crystal & case & method & remark & result \\
\hline
clean W(110) & surface W atom (bonded to 10 W, and to W and Cl of the adsorbate; level with the adsorbate-free surface's top heavy atom; one of 2 alike) beside reacted WCl5 (split into Cl3W (on W) and 2 × Cl (on W)), 0.88 nm⁻² coverage & r2SCAN ΔSCF on r2SCAN+rVV10 geometries & its lab check passed, but had no case like this; other products may be lower & binding energy Eb of the tungsten 4f7/2 level with respect to the Fermi energy after calibration to one experimental line 31.18 eV; W 4f7/2 binding energy shift relative to the substrate peak -0.21 eV; W 4f7/2 CLS in the initial-state approximation, relative to the substrate peak -0.15 eV; core-hole screening contribution to the W 4f7/2 BE shift relative to the substrate signal -0.06 eV \\
bare tetragonal W2N(001), of the β-Mo2N type & surface W atom (bonded to 2 N; 0.4 Å below the surface's top heavy atom; one of 8 alike) & r2SCAN ΔSCF on r2SCAN+rVV10 geometries & its lab check passed, but had no case like this; the surface is metastable, as it has a lower form; its calibration, in a metal, may not carry over & binding energy Eb of the tungsten 4f7/2 level with respect to the Fermi energy after calibration to one experimental line 31.75 eV \\
a-Al2O3/a-InGa3Zn2O8 stack & added W atom (bonded to 5 O at 1.78 to 1.94 Å; 2.3 Å into the amorphous InGa3Zn2O8 from the interface) at W on Ga's site with added H (charge +4; 2.8 Å into the amorphous InGa3Zn2O8 from the interface) in a stack & PBEsol ΔSCF on HSE06 geometries & atoms' shifts narrowly missed their lab check; one small model of the interface; includes a wider rearrangement of the stack; a lower structure may be missing; a final state kept from drawing electrons into an empty level & W 4f7/2 core-electron binding energy (CEBE) relative to Ev of amorphous InGa3Zn2O8, after one-point calibration to experiment 33.59 eV \\
orthorhombic Hf0.5Zr0.5O2 capacitor with W(001) electrodes and 6.0 excess oxygen atoms per nm² & W atom (bonded to 1 O at 1.85 Å and 7 W at 2.66 to 3.20 Å; in the electrode's outer plane that the polarization points away from) in a stack & r2SCAN ΔSCF & atoms' shifts narrowly missed their lab check; one small model of the interface; the stack has a lower, rebuilt form & binding energy of the tungsten 4f7/2 core level from the Fermi energy, calibrated using one experimental line 31.34 eV; relative W 4f binding energy (mean line inside the electrode set to zero) 0.36 eV \\
monoclinic HfO2(010) between W(110) electrodes & W atom (bonded to 10 W at 2.64 to 3.26 Å and 2 Hf at 3.27 to 3.60 Å; in the electrode's outer plane) in a stack & LAK ΔSCF on r2SCAN geometries & atoms' shifts narrowly missed their lab check; one small model of the interface & binding energy of the tungsten 4f7/2 core level from the Fermi energy, calibrated using one experimental line 31.08 eV; relative W 4f binding energy (mean line inside the electrode set to zero) 0.01 eV \\
amorphous SiO2 layer between (110)-oriented tungsten electrodes with an additional 1.8 oxygen atoms per square nanometre & W atom (bonded to 2 Si at 2.48 to 2.52 Å and 10 W at 2.67 to 3.15 Å; in the electrode's outer plane) in a stack & LAK ΔSCF on r2SCAN geometries & atoms' shifts narrowly missed their lab check; one small model of the interface; the stack has a lower, rebuilt form & binding energy of the tungsten 4f7/2 core level from the Fermi energy, calibrated using one experimental line 30.63 eV; relative W 4f binding energy (mean line inside the electrode set to zero) -0.55 eV \\
amorphous Al2O3 between W(110) electrodes with 6.2 more O per nm² & W atom (bonded to 1 O at 2.04 Å and 10 W at 2.62 to 3.27 Å; bonded to the added O; 2.2 Å into the electrode from the electrode's outer plane) at interstitial O (3.3 Å into the electrode from the electrode's outer plane) in a stack & r2SCAN ΔSCF & atoms' shifts narrowly missed their lab check; one small model of the interface; the stack has a lower, rebuilt form & binding energy of the tungsten 4f7/2 core level from the Fermi energy, calibrated using one experimental line 31.39 eV; W 4f core-level shift relative to the mean binding energy inside the defect-free electrode 0.28 eV \\
bare monoclinic HfO2(-111) & W atom (bonded to 6 F, and to O of the surface) of intact adsorbed WF6, coverage 0.76 per nm² & PBEsol ΔSCF on r2SCAN+rVV10 geometries & its lab check passed, but had no case like this; its calibration, in a metal, may not carry over; at best metastable, as a reacted form is lower; less sure, as electrons probably drifted into a level that the hole pulls down; functionals disagree widely; less sure for a transition metal in a compound & W 4f7/2 core ionization energy (relative to the vacuum level of the surface with no adsorbate, calibrated using one experimental peak) 41.98 eV \\
clean Mo(110) & W atom (in F3W; bonded to 3 F, and to 2 Mo of the surface) of the adsorbed product of the step WF4* → WF3* + F* (earlier: WF6 dissociates at its bond to F, then the fragment gives F to the face), 0.89 nm⁻² coverage & r2SCAN ΔSCF on r2SCAN+rVV10 geometries & its lab check passed, but had no case like this; its calibration, in a metal, may not carry over; the product may have lower forms; less sure for a transition metal in a compound & binding energy Eb of the tungsten 4f7/2 level with respect to the Fermi energy after calibration to one experimental line 31.97 eV \\
clean Ru(0001) & W atom (in Cl3OW; bonded to O and 3 Cl, and to 2 Ru of the surface) of reacted WOCl4 (split into Cl3OW (on Ru) and Cl (on Ru)), 0.99 nm⁻² coverage & r2SCAN ΔSCF on r2SCAN+rVV10 geometries & its lab check passed, but had no case like this; its calibration, in a metal, may not carry over; other products may be lower; less sure for a transition metal in a compound & binding energy Eb of the tungsten 4f7/2 level with respect to the Fermi energy after calibration to one experimental line 32.71 eV \\
(0001) face of beta-Si3N4 bearing 6.0 NH2 and 6.0 NH species per square nanometre & W atom (in F5W; bonded to 5 F, and to N of the surface) of the adsorbed product of the step N-H* + WF6 → N-WF5* + HF, 0.67 nm⁻² coverage & r2SCAN ΔSCF on r2SCAN+rVV10 geometries & its lab check passed, but had no case like this; its calibration, in a metal, may not carry over; the product may have lower forms; less sure, as electrons probably drifted into a level that the hole pulls down; functionals disagree widely; less sure for a transition metal in a compound & W 4f7/2 core ionization energy (relative to the vacuum level of the surface with no adsorbate, calibrated using one experimental peak) 39.26 eV \\
clean NiSi(010) (Pnma setting, b the shortest axis) & W atom (in F5W; bonded to 5 F, and to Si of the surface) of reacted WF6 (split into F5W (on Si) and F (on Si)), 0.89 nm⁻² coverage & PBEsol ΔSCF on r2SCAN+rVV10 geometries & its lab check passed, but had no case like this; the thin slab distorts; the surface is metastable, as it has a lower form; its calibration, in a metal, may not carry over; other products may be lower; less sure for a transition metal in a compound & binding energy Eb of the tungsten 4f7/2 level with respect to the Fermi energy after calibration to one experimental line 33.64 eV \\